| compound | space group | functional | total magnetic moment per atom [μB/atom] |
|---|---|---|---|
| Ru$_{4}$UY$_{3}$ | I$\bar{4}$3m, no. 217 | GGA-PBE | 0.00 |
| SrBaI$_{3}$ | Cm, no. 8 | r2SCAN+rVV10 | 0.00 |